According to LAK ΔSCF on r2SCAN geometries, an In atom (with a share of the trapped electrons; neighbours O at 2.12, 2.13 and 2.13 Å; nearest metal Zn at 2.58 Å; 3.79 Å from the defect) at an O vacancy holding one H (charge -1; as H on metal; the missing O was bonded to 1 Ga and 2 Zn; nearest metals Zn at 1.8 Å, Zn at 2.5 Å, Ga at 2.7 Å, Zn at 3.4 Å and Ga at 3.8 Å) in low-density non-crystalline InGaZnO4 (mass density 5.53 g/cm³) (remark: not checked against measurements; a learned potential made the glass; metals trap two of the electrons, and in HSE06 such forms are almost never as stable as charge +1; without the cell's charged background, about 0.2 eV higher per unit of positive charge) has an In 3d core-level shift (CLS) from the mean In binding energy in the pristine film of -0.55 eV.